{"compound": "MoPd₄Pt₄", "space_group": "I4/mmm, tetragonal", "method": "r2SCAN", "intensity reflection coefficient at 450 nm [%]": 72, "intensity reflection coefficient at 550 nm [%]": 72, "intensity reflection coefficient at 633 nm [%]": 73, "intensity reflection coefficient at 650 nm [%]": 72}
{"compound": "Ba₂Mg₄AgSn₃", "space_group": "P4̄m2, tetragonal", "method": "r2SCAN", "imaginary dielectric function ε_2 (interband only) at 3 eV": 18, "imaginary dielectric function ε_2 (interband only) at 5 eV": 4.6}
{"compound": "CPO₂NF₂", "space_group": "I4̄, tetragonal", "method": "r2SCAN+rVV10", "N 2p orbital occupancy per atom": 4.1, "occupied N 2p band centre relative to the VBM [eV]": -3.54, "F 2p orbital occupancy per atom": 5.5, "occupied F 2p band centre relative to the VBM [eV]": -4.93}
{"compound": "La₂FeIrSi₄", "space_group": "Amm2, orthorhombic", "method": "r2SCAN", "Ir 5d orbital occupancy per atom": 8.1, "normalized first moment of the occupied Ir 5d projected density of states about E_F [eV]": -3.62, "Si 3p orbital occupancy per atom": 2.8, "normalized first moment of the occupied Si 3p projected density of states about E_F [eV]": -3.72}